| crystal | case | method | remark | result |
|---|---|---|---|---|
| amorphous InGaZnO4 with a low mass density of 5.53 g cm⁻³ | O atom (bonded to 1 In, 1 Ga and 1 Zn; 3.23 Å from the defect) at interstitial H (charge +1; as a hydroxyl; nearest metals Ga at 2.3 Å, Ga at 2.3 Å, Zn at 2.5 Å, In at 2.9 Å and In at 3.0 Å) | r²SCAN | such values missed their lab check; a learned potential made the glass; includes a lasting rearrangement of the glass | quadrupole coupling C_Q of ¹⁷O 5.22 MHz; field-gradient asymmetry η 0.66 |
| Sc,Ta co-doped antipolar orthorhombic Pbca ZrO2 with 12.5% Sc and 12.5% Ta on the cation sites | zero pressure, one Zr24Sc4Ta4O64 SQS | HSE06 on r²SCAN+rVV10 geometries | not checked against measurements | energy relative to the polar Pca21 phase -7.4 meV per formula unit |